the gas-phase ion-pair formation e⁻ + As(NMe2)2 → As(NMe2)⁻ + NMe2⁺ (rearranged) + e⁻ / PBE0-D3(BJ)//ωB97X-D3(BJ) (remark: not checked against measurements) / reaction threshold energy from thermochemistry at 0 K: 7.36 eV
Fe(CO)₃⁻ + PF₃ channel of dissociative attachment to Fe(CO)₃(PF₃) in the gas phase / ωB97M-V//ωB97X-D3(BJ) (remark: not checked against measurements; a ground state's spin is unsure) / reaction threshold energy from thermochemistry at 0 K: -0.06 eV